formula	space group	method	calculated density [g/cc]	⟨dNN⟩ [angstrom]	a-axis length [angstrom]	lattice constant b [angstrom]	lattice parameter c [angstrom]	angle β between the conventional lattice vectors a and c [°]
monoclinic ordered Li2Zr0.5Ti0.5O3	C2	r²SCAN	3.912	2.010	5.232	8.822	5.202	111.7